DFT results

ωB97M-V//r²SCAN+rVV10 predicts that the etch step (*O)3Si(OH) + HF(g) + HF(g) → (*O)2SiF(OH) + *OH + HF(g) (HF breaking the Si-O back bond, with a second HF as the proton's relay) on α-cristobalite SiO<sub>2</sub>(101) with 4.9 Q3 silanols per nm² (1.63 nm² supercell) (remark: not checked against measurements) has a pre-reaction coadsorption energy of both molecules, negative when bound of -1.20 eV, an energy of reaction between the separated reactants and the separated products of 0.04 eV, a minimum ΔE<sub>rxn</sub> over the sites sampled (separated reactants → separated products) of -0.41 eV and a ΔE from separated reactants to adsorbed products, prior to desorption of -0.49 eV.

ωB97M-V//ωB97X-D3(BJ) gives gaseous AsH(vinyl) (name: hydrido(vinyl)arsenic) an As 4p component of the MO emptied upon vertical ionization of 79 %, a C 2p component of the MO emptied upon vertical ionization of 20 % and an RMS radius of the vertically ionized orbital of 1.8 Å.

r²SCAN gives V_O defect in the interface region of a-ZrO<sub>2</sub> on a-Al<sub>2</sub>O<sub>3</sub> (4.1 Å deep in the a-ZrO<sub>2</sub> layer measured from interface 2, bonded to 3 Zr) (remark: one site in one model; the glass itself may hold the carrier; not converged with the cell's size; a lower structure may be missing; the same calculation in HSE06 missed its lab check) a defect level (+2/0) above E<sub>V</sub> of a-ZrO<sub>2</sub> of 3.51 eV.

B2GP-PLYP-D3(BJ)//ωB97X-D3(BJ) gives GaFCl⁺ formation from gas-phase GaF<sub>2</sub>Cl (e⁻ + GaF<sub>2</sub>Cl → GaFCl⁺ + F + 2e⁻) (remark: not checked against measurements) a thermochemical threshold at 0 K of 13.77 eV.

harmonic transition-state theory on rev-vdW-DF2 predicts that Al–Cl bond cleavage (Al(Me-amd)Cl* → Al(Me-amd)* + Cl*) on the Al/Rh termination of RhAl(110) (Me-amd: N,N'-dimethylacetamidinate) (remark: this method missed its lab check on barriers) has a log10(k<sub>1</sub>/s⁻¹), forward step, T = 200 °C of 10.5, a log10(k<sub>1</sub>/s⁻¹), forward step, T = 300 °C of 11.1, a log10(k<sub>1</sub>/s⁻¹), forward step, T = 400 °C of 11.6 and a log10 of the reverse rate constant in s⁻¹ at 300 °C, per site at unit coverages of 10.4.

r²SCAN+rVV10 predicts that a wurtzite-type Al<sub>0.75</sub>Sc<sub>0.25</sub>N(0001) capacitor with N-terminated TaN(111) electrodes at zero bias (8-cation-plane alloy slab with ordered zigzag chains of the minor cation, TaN in the NaCl structure epitaxially strained to the slab, atomically abrupt contacts, no domain walls) (remark: the same calculation in HSE06 missed its lab check; an electrode reconstructed) has an electron SBH at the interface on the tail side of the polarization vector of 1.75 eV, an n-type SBH (polarization into the interface) of 2.21 eV, an E<sub>F</sub> − E<sub>V</sub> at the interface that the polarisation points away from of 2.50 eV and a Φ<sub>p</sub> (P pointing toward the interface) of 2.04 eV.

r²SCAN+rVV10 predicts that initially clean Ir(111) after adsorption of 3.9 H atoms per nm² (0.76 nm² supercell) has a ⟨q<sub>Bader</sub>⟩ before modification, surface Ir sites taking up 1 added H of -0.07 e, a mean atoms-in-molecules (AIM) Bader charge after the modification for surface Ir having 1 added H in its coordination shell of 0.00 e, a ⟨d(Ir–Ir)⟩ of the intact back bonds before modification for surface Ir bonded to 1 of the added H atoms of 2.699 Å and an average backbond length to Ir after the modification for surface Ir bound to 1 of the added H (intact backbonds only) of 2.725 Å.

LAK + Boltzmann transport with a constant mean free path predicts that AgMo<sub>6</sub>Se<sub>8</sub> (R-3, No. 148) (DFT-r2SCAN optimised crystal structure) (remark: the same calculation in r2SCAN missed its lab check) has a low-field ordinary Hall constant at 295 K for a field applied along the a direction (positive if hole-like) of -0.999 ×10⁻¹⁰ m³/C, a low-field ordinary Hall coefficient R<sub>H</sub> at 295 K for B ∥ c of -5.04 ×10⁻¹⁰ m³/C and a directional mean of the ordinary Hall coefficient for ω<sub>cτ</sub> ≪ 1 at 295 K (R<sub>H</sub> < 0 for electrons) of -2.35 ×10⁻¹⁰ m³/C.

HSE predicts that Ti on Ga's site in zinc-blende GaP (F-43m) (in its lowest form at each charge) (remark: not checked against measurements) has a thermodynamic transition level ε(0/-1) relative to the valence band maximum at a hydrostatic volumetric strain of -1.5% of 1.547 eV, a thermodynamic transition level ε(0/-1) relative to the valence band maximum at a hydrostatic volumetric strain of +1.5% of 1.528 eV, a (0/-1) transition level above the valence band maximum under -2% biaxial (001) in-plane strain, for the lowest-energy orientation of 1.515 eV, a (0/-1) transition level above the valence band maximum under +2% biaxial (001) in-plane strain, for the lowest-energy orientation of 1.415 eV, a defect level E(0/-1) − E<sub>v</sub> in the most stable orientation, uniaxially stressed along [110] to -1% strain of 1.492 eV and a defect level E(0/-1) − E<sub>v</sub> in the most stable orientation, uniaxially stressed along [110] to +1% strain of 1.507 eV.

r²SCAN gives interstitial W in BN (F-43m) (in the lowest form on its migration path) (remark: a rival form or path lies close; not checked against measurements) a lowest diagonal component of the elastic dipole tensor in its principal axes, for charge state +2 and a Fermi level at the valence band edge (positive if it swells the crystal) of 26.2 eV, a middle principal elastic dipole moment at charge +2, Fermi level at VBM (sign convention: positive expands the crystal) of 43.1 eV and a maximum principal elastic dipole, charge +2, E<sub>F</sub> − E<sub>VBM</sub> = 0 (positive for expansion) of 119.6 eV.

r²SCAN with a full core hole gives an O atom (of a hydroxyl; neighbours Zn at 1.99 Å (which has 5 O), Ga at 2.01 Å (5 O), Zn at 2.25 Å (4 O); H at 0.989 Å; 0.99 Å from the defect) at interstitial H (charge +1; as a hydroxyl; nearest metals Ga at 2.5 Å, Zn at 2.5 Å, Zn at 2.7 Å, Ga at 2.7 Å and Ga at 2.8 Å) in InGaZnO<sub>4</sub> in the amorphous state (1 eV smearing, energy calibration from the experimental ZnO peak position) (remark: not checked against measurements; a learned potential made the glass; includes a lasting rearrangement of the glass) a maximum cross-section σ<sub>max</sub> of the 1st of 2 O K-edge absorption peaks of 0.90 Mb and an oxygen K-edge photoabsorption cross section at peak 2 of 2 of 1.42 Mb.

transition-state theory on r²SCAN+rVV10 gives tricarbonyl(trimethylenemethane)ruthenium adsorbed on a full inhibitor layer of butanethiol (bound by BuSH + OH* → C4H9S* + H2O; 3.1 per nm²), less one molecule per cell, on amorphous Ta2O5 with 4.7 OH per nm² (1.27 nm² cell) (remark: not checked against measurements; one patch of a glass that a learned potential made; the slab has a lower form; with estimated vibrations) an Arrhenius activation energy E<sub>a</sub>,des for desorption of the intact molecule, T = 250 °C of 0.86 eV, a log10 of the frequency factor for molecular desorption in s⁻¹ at 250 °C of 17.6, a base-10 logarithm of the rate constant for desorption of the intact molecule in s⁻¹ at 150 °C of 7.2, a base-10 logarithm of the rate constant for desorption of the intact molecule in s⁻¹ at 250 °C of 9.2 and a base-10 logarithm of the rate constant for desorption of the intact molecule in s⁻¹ at 350 °C of 10.6.

HSE predicts that interstitial C in AlN (charge 0, spin 1, about Cs symmetry, nucleus: N with 4 Al at 1.88 to 1.92 Å, 2.9 Å from the atom with the most spin) (remark: the ground state is unsure) has a p-projected spin magnetization within the atom's PAW sphere of 0.027 electrons.

BEEF-vdW on rescaled rev-vdW-DF2 geometries predicts that C in place of one Al atom 4.7 Å below the Al-terminated θ-CuAl2(001) surface (C relaxes off the site) (remark: the same calculation in rev-vdW-DF2 missed its lab check on pure metals) has a substitution energy of C for Al (C referenced to gas-phase CH<sub>4</sub> minus 2 H<sub>2</sub>, Al to solid Al) of 3.63 eV.

HSE predicts that a vacancy of Si next to interstitial O in diamond cubic Si (Fd-3m) (net spin 0 μB at charge 0 and 1 μB at charge -1) (remark: such values missed their lab check) has a relaxation energy in charge state 0, from the equilibrium geometry of charge state -1 of 0.15 eV, a Huang–Rhys factor for lattice relaxation after the charge-state change -1 → 0, evaluated in charge state 0 of 10, an effective vibrational energy ħΩ of the charge 0 state along the 0/-1 configuration coordinate of 14 meV, a relaxation energy in charge state -1, from the equilibrium geometry of charge state 0 of 0.18 eV, a Huang–Rhys factor for lattice relaxation after the charge-state change 0 → -1, evaluated in charge state -1 of 11 and an effective vibrational energy ħΩ of the charge -1 state along the 0/-1 configuration coordinate of 16 meV.

r²SCAN gives WSi<sub>2</sub> (I4/mmm, No. 139) (C11b-type, [110] compression, transverse and shear stresses relaxed) (remark: past the first instability in r2SCAN) a stored elastic energy at 16% strain in compression of 687.0 meV/atom, a stored elastic energy at 17.4% strain in compression of 817.5 meV/atom, a stored elastic energy at 18% strain in compression of 873.7 meV/atom, a stored elastic energy at 19% strain in compression of 969.1 meV/atom and a stored elastic energy at 20% strain in compression of 1060.3 meV/atom.

GGA-PBEsol gives wurtzite ZnO with 66.7% Mg on the cation sublattice ((0001) film, +1% biaxial strain, one Mg<sub>32</sub>Zn<sub>16</sub>O<sub>48</sub> SQS) (remark: not checked against measurements) a longitudinal acoustic velocity along c (open circuit) of 6.85 km s⁻¹.

a collision-limit estimate on ωB97M-V//PBE0-D3(BJ) with Lindemann falloff gives the gas-phase reaction HfCl4 → HfCl3 + Cl (remark: not checked against measurements) a log10 of the upper limit to the rate constant in s⁻¹ at 300 °C in 100 Pa of N<sub>2</sub> of -28.7.

r²SCAN+rVV10 gives tetrakis(dimethylamido)hafnium adsorbed on a full inhibitor layer of acetylacetone (enol) (bound by Hacac → C5H7O2* + ½ H2; 3.3 per nm²) on clean Mo(110) (surface cell area 1.54 nm²) a closest H···H contact between the adsorbed molecule and the inhibitor layer of 2.15 Å, a precursor Hf height above the top non-hydrogen atom of the undisturbed layer of 3.4 Å and a net Bader charge of the adsorbed molecule of 0.01 e.

RPBE//r²SCAN+rVV10 gives the ligand transfer F* + Al(CH3)3 → CH3* + AlF(CH3)2, which hands CH3 to a top Ca atom (originally bonded to 7 F) on (111) CaF<sub>2</sub> surface (1.52 nm² supercell) (remark: r2SCAN+rVV10 missed its lab check on barriers; no saddle was found; the barrier may be largely the molecule's release from another site; the ligand ends on another atom) an activation energy E<sub>a</sub>, referenced to the adsorbed state of 1.45 eV.

r²SCAN ΔSCF on r²SCAN+rVV10 geometries predicts that a C atom (bonded to 3 H and Al, and to Ni of the surface; C-Al 2.08 Å, C-surface Ni 2.20 Å) of intact adsorbed AlMe3 on bare NiSi(010), in the setting Pnma, whose b is the shortest axis (coverage 0.89 per nm²) (remark: its lab check passed, but had no case like this; the thin slab distorts; the surface is metastable, as it has a lower form; at best metastable, as a reacted form is lower) has a C 1s core-level binding energy relative to E<sub>F</sub> (calibrated against one experimental peak) of 283.55 eV.

HSE gives Zr<sub>5</sub>AlPb<sub>3</sub> (P6<sub>3</sub>/mcm, No. 193) (DFT-r2SCAN optimised crystal structure) an average Fermi velocity of 3.96 ×10⁵ m/s.

RPBE//rev-vdW-DF2 gives the elementary step N<sub>2</sub>H<sub>4</sub>* → NH<sub>2</sub>NH* + H* on NH-covered Rh(111) with 4.0 preadsorbed NH per nm² (supercell area of 1.01 nm²) (remark: not checked against measurements) a ΔE<sub>rxn</sub> (species adsorbed separately) of 0.09 eV.

r²SCAN predicts that O_N in an amorphous-HfO<sub>2</sub> stack between TaN(001) electrodes carrying 4.8×10¹⁴ additional O per cm² (in the electrode, 4.4 Å from interface 1, coordinated by 6 Ta, 8.0×10¹³ cm⁻²) (remark: one site in one model) has a minimum bond length at the O atom (O–Ta bond) of 2.33 Å and an atoms-in-molecules (AIM) net charge on the oxygen atom of -1.43 e.